Computed values

Q: What does r²SCAN+U give for Cu3Be2O5 (P-4m2)?
A: The shear modulus G is 43 GPa and the Young's modulus E is 121 GPa.

Q: What does r²SCAN+rVV10 give for rhombohedral GeS (germanium monosulfide) (R-3m)?
A: The bulk modulus B is 36 GPa.
Measurements on GeS (alpha-SnS type, Pnma) find a bulk modulus of 40.7 GPa.

Q: What does r2SCAN give for hexagonal AlFe<sub>2</sub>Sn (P6/mmm) (remark: the magnetic order is undecided)?
A: The net magnetization is 0.53 μB/atom.

Task: estimate the r²SCAN+U result for monoclinic FeO<sub>5</sub>PZn (C2/c).
Answer: mass per unit volume 4.35 g/cm^3 and decomposition energy ΔE<sub>d</sub> (compound minus competing phases) 28 meV per atom

Q: What does r2SCAN give for cubic In<sub>2</sub>La<sub>5</sub>Ru<sub>3</sub> (I2<sub>1</sub>3)?
A: The enthalpy of formation is -0.46 eV/atom.

Task: estimate the r2SCAN result for orthorhombic FeSi<sub>3</sub> (Fmmm).
Answer: mass per unit volume 4.38 g/cm^3, decomposition energy ΔE<sub>d</sub> (compound minus competing phases) 90 meV per atom, cohesive energy 4.79 eV/atom and electronic density of states at the Fermi level N(E<sub>F</sub>) 0.26 per eV per atom

Task: estimate the r2SCAN result for rhombohedral B<sub>8</sub>Cr<sub>3</sub>Ti (R3m) (NSP calculation).
Answer: shear modulus G 246 GPa and Young's modulus E 575 GPa

Task: estimate the r2SCAN result for trigonal C<sub>3</sub>Nb<sub>3</sub>Pd<sub>4</sub> (P3).
Answer: net magnetization 0.00 μB/atom